{"compound": "marcasite-type FeP2", "space_group": "Pnnm", "system": "+4.5% biaxial strain in the (001) plane, other dimensions held", "method": "MACE-MPA-0 (machine-learned potential)", "lowest Γ-point phonon frequency excluding acoustic modes (imaginary reported as negative) [cm-1]": 179.7}
{"compound": "Cu1 Na1 Sc2 Te4", "space_group": "P4/mmm", "method": "DFT (PBE)", "lowest Γ-point phonon frequency excluding acoustic modes (imaginary reported as negative) [cm-1]": -55.14}
{"compound": "O2 Sn1 Zn1", "space_group": "P4mm", "method": "SevenNet-0+D3(BJ) (machine-learned potential)", "remark": "doubtful: it relaxed to a cell whose proportions differ from the given one's by over 8%", "lowest Γ-point phonon frequency excluding acoustic modes (imaginary reported as negative) [cm-1]": 128.8}
{"compound": "Ga5PAs3Sb", "space_group": "Cm", "method": "GFN1-xTB (tight binding)", "lowest Γ-point phonon frequency excluding acoustic modes (imaginary reported as negative) [cm-1]": 37.69}
{"compound": "Zn2LaSbO6", "space_group": "R-3", "method": "MACE-MPA-0 (machine-learned potential)", "lowest Γ-point phonon frequency excluding acoustic modes (imaginary reported as negative) [cm-1]": 77.23}
{"compound": "Ga5AlSb6", "space_group": "C222", "method": "PET-MAD-S 1.6 (machine-learned potential)", "lowest Γ-point phonon frequency excluding acoustic modes (imaginary reported as negative) [cm-1]": 55.39}
{"compound": "CuPt-ordered InGaSb2", "system": "uniaxial [11-20] strain of -2%", "method": "DFT (PBEsol)", "lowest Γ-point phonon frequency excluding acoustic modes (imaginary reported as negative) [cm-1]": 31.23}
{"compound": "O2 Pb1 Sn1", "space_group": "P4mm", "system": "(001) in-plane biaxial strain of +3.6%", "method": "DFT-LDA", "lowest Γ-point phonon frequency excluding acoustic modes (imaginary reported as negative) [cm-1]": 99.46}
{"compound": "cubic BP", "system": "uniaxial [111] strain of +3%", "method": "PBE+D3(BJ)", "lowest Γ-point phonon frequency excluding acoustic modes (imaginary reported as negative) [cm-1]": 777.3}
{"compound": "HgZnSe2", "space_group": "P-3m1", "method": "PET-OMAD-S+D3(BJ) (machine-learned potential)", "lowest Γ-point phonon frequency excluding acoustic modes (imaginary reported as negative) [cm-1]": 15.76}
{"compound": "Al3 In1 P4", "space_group": "P-43m", "system": "(001) in-plane biaxial strain of +1%", "method": "DFT (PBEsol)", "lowest Γ-point phonon frequency excluding acoustic modes (imaginary reported as negative) [cm-1]": 91.95}
{"compound": "Al1 Co1 Na2 O4", "space_group": "C2/m", "method": "PET-MAD-S 1.6 (machine-learned potential)", "lowest Γ-point phonon frequency excluding acoustic modes (imaginary reported as negative) [cm-1]": 201.6}
{"compound": "O4 Si1 Sn1", "space_group": "C222_1", "system": "uniaxial [100] strain of +0.8%", "method": "DFT (PBE)", "lowest Γ-point phonon frequency excluding acoustic modes (imaginary reported as negative) [cm-1]": 50.61, "ε_∞ (isotropic average)": 2.708, "static refractive index n(0) averaged over directions": 1.646}
{"compound": "HfSi5C6", "space_group": "Pm", "method": "GFN1-xTB (tight binding)", "lowest Γ-point phonon frequency excluding acoustic modes (imaginary reported as negative) [cm-1]": 86.22}
{"compound": "Fe4 Pb1 Si3", "space_group": "R3", "method": "PET-OMat-S (machine-learned potential)", "lowest Γ-point phonon frequency excluding acoustic modes (imaginary reported as negative) [cm-1]": 98.03}
{"compound": "Ge4 Sn1", "space_group": "R3m", "method": "MACE-MPA-0 (machine-learned potential)", "lowest Γ-point phonon frequency excluding acoustic modes (imaginary reported as negative) [cm-1]": 37.02}
{"compound": "Ge1 Si3", "space_group": "Imm2", "system": "(010) in-plane biaxial strain of +1%", "method": "DFT (PBEsol)", "lowest Γ-point phonon frequency excluding acoustic modes (imaginary reported as negative) [cm-1]": 71.48}
{"compound": "Al1 C2 Cu1 O6", "space_group": "R-3", "method": "MACE-MPA-0 (machine-learned potential)", "lowest Γ-point phonon frequency excluding acoustic modes (imaginary reported as negative) [cm-1]": 86.65}
{"compound": "I1 Mg1 P1 Zn1", "space_group": "P3m1", "system": "(0001) in-plane biaxial strain of +0.8%", "method": "AM05", "lowest Γ-point phonon frequency excluding acoustic modes (imaginary reported as negative) [cm-1]": 64.14}
{"compound": "Hf2ZrTiO8", "space_group": "P-42m", "system": "+0.75% biaxial strain in the (001) plane", "method": "PET-OMat-S (machine-learned potential)", "lowest Γ-point phonon frequency excluding acoustic modes (imaginary reported as negative) [cm-1]": 92.74}
{"compound": "Ag4 Cl3 F1", "space_group": "P4/mmm", "method": "GFN1-xTB (tight binding)", "lowest Γ-point phonon frequency excluding acoustic modes (imaginary reported as negative) [cm-1]": -39.63}
{"compound": "Al1 In1 N3 Y1", "space_group": "I4mm", "method": "PET-OMat-S (machine-learned potential)", "lowest Γ-point phonon frequency excluding acoustic modes (imaginary reported as negative) [cm-1]": -276.0}
{"compound": "Hf1 S8 Zr3", "space_group": "P-4m2", "method": "MACE-MPA-0 (machine-learned potential)", "lowest Γ-point phonon frequency excluding acoustic modes (imaginary reported as negative) [cm-1]": -35.96}
{"compound": "cubic diamond (C)", "system": "(001) in-plane biaxial strain of +1%", "method": "GFN1-xTB (tight binding)", "lowest Γ-point phonon frequency excluding acoustic modes (imaginary reported as negative) [cm-1]": 1298}
{"compound": "CuAu-ordered AlGaAs2", "system": "(110) in-plane biaxial strain of -3%", "method": "DFT (PBE)", "lowest Γ-point phonon frequency excluding acoustic modes (imaginary reported as negative) [cm-1]": 80.01}
{"compound": "Al3 As6 Ga2 In1", "space_group": "Pm", "method": "MACE-MPA-0 (machine-learned potential)", "lowest Γ-point phonon frequency excluding acoustic modes (imaginary reported as negative) [cm-1]": 48.55}
{"compound": "Cu1 I1", "space_group": "P4/nmm", "method": "r2SCAN+rVV10", "lowest Γ-point phonon frequency excluding acoustic modes (imaginary reported as negative) [cm-1]": -26.30}
{"compound": "In4AlAs2Sb3", "space_group": "R3m", "method": "PET-OMAD-S (machine-learned potential)", "lowest Γ-point phonon frequency excluding acoustic modes (imaginary reported as negative) [cm-1]": 26.70}
{"compound": "wurtzite ZnO", "space_group": "P63mc", "system": "-2.4% biaxial strain in the (0001) plane, other dimensions held", "method": "DFT (PBEsol)", "lowest Γ-point phonon frequency excluding acoustic modes (imaginary reported as negative) [cm-1]": 77.66}
{"compound": "Bi2 Sb2 Se3 Te3", "space_group": "Cm", "system": "4.5 GPa", "method": "PBE+D3(BJ)", "lowest Γ-point phonon frequency excluding acoustic modes (imaginary reported as negative) [cm-1]": 34.41}
{"compound": "N2 V1 Zr1", "space_group": "P-3m1", "system": "(0001) in-plane biaxial strain of -3%", "method": "SevenNet-l3i5 (machine-learned potential)", "lowest Γ-point phonon frequency excluding acoustic modes (imaginary reported as negative) [cm-1]": 149.4}
{"compound": "Ni1 Si1", "space_group": "Pmmn", "system": "(001) in-plane biaxial strain of -0.75%", "method": "PET-OMat-S (machine-learned potential)", "lowest Γ-point phonon frequency excluding acoustic modes (imaginary reported as negative) [cm-1]": 187.4}